{"compound": "substrate-free ZrO₂ film 6 cation layers thick, cut parallel to the (001) plane of the monoclinic P21/c crystal", "system": "2×1 surface cell, unpassivated surfaces, 1 Ba_Zr and 1 V_O per 54 Å² supercell, dopants in the central layers of the slab", "method": "LDA on r2SCAN+rVV10 geometries", "remark": "not checked against measurements; the doped film is only metastable", "solution energy per Ba from rock-salt (B1) BaO, precipitating monoclinic ZrO₂ [eV per Ba]": 1.009, "doping-induced change in vacuum-level offset (absolute value) [eV]": 0.59}
{"compound": "slab model of the tetragonal HfO₂ (101) surface (P42/nmc, free-standing, 6 cation layers)", "system": "3.6 × 3.6 × 5.2 Å cell setting, adsorbate-free, 1 Hf-site Ba dopant(s) and 1 vacant O site(s) per 45 Å² cell, dopants at mid-thickness", "method": "PBEsol on r2SCAN+rVV10 geometries", "remark": "not checked against measurements; includes the doped film's leaving its phase", "solution energy per Ba from rock-salt (B1) BaO, precipitating monoclinic HfO₂ [eV per Ba]": -0.086, "doping-induced change in vacuum-level offset (absolute value) [eV]": 0.44}